orthorhombic GaAl2P3 [Immm] by LDA -> volume 16 Å³/atom
rhombohedral Hg2Zn3S2Te3 [R3m], on the lattice of Cd2Zn3S2Te3 by r2SCAN -> mean distance to the nearest neighbour 2.549 Å, mean distance from the Hg site to its 4 nearest neighbours 2.677 Å
hexagonal Ca4N2ClI [P-6m2] by PBEsol -> lowest optical phonon at the zone centre (negative if imaginary) 62.90 cm⁻¹
CdSnZn2Te4 [C2/m], +3% biaxial strain in the (010) plane by r2SCAN -> density of states within about 0.2 eV of the Fermi level 0.149 states/eV per atom, energy relative to the unstrained cell 13.00 meV/atom, mean in-plane stress, positive in tension 2.514 GPa
tetragonal TiRuRh2 [P4/mmm] by HSE06 -> lowest optical phonon at the zone centre (negative if imaginary) 149.9 cm⁻¹
CdInAlSe3Te [P1], +3.6% uniaxial strain along [100] by r2SCAN -> energy relative to the unstrained cell 3.394 meV/atom, uniaxial stress, positive in tension 1.075 GPa
Al2Ga2SbAs3 [Pmm2], -0.75% biaxial strain in the (001) plane by PBEsol -> computed smallest direct gap 0.568 eV
rhombohedral HgAl2Se2 [R-3m] by PET-OMAD-S (machine-learned potential) (remark: doubtful: it relaxed to a cell whose proportions differ from the given one's by over 8%) -> volume 26 Å³/atom
monoclinic Hg2Zn2STe2Se [Pm] by LDA -> computed band gap 0.0 eV
In2Al2SbAs3 [P-4m2], +0.75% uniaxial strain along [001] by HSE06 -> computed smallest direct gap 0.988 eV, energy relative to the unstrained cell 0.283 meV/atom, uniaxial stress, positive in tension 0.449 GPa
monoclinic InNbO4 [P2/c] by mBJ -> computed band gap 4.2 eV
Mn3GaN [P4/mmm] by HSE06 (remark: not the ground state) -> formation energy -0.2 eV/atom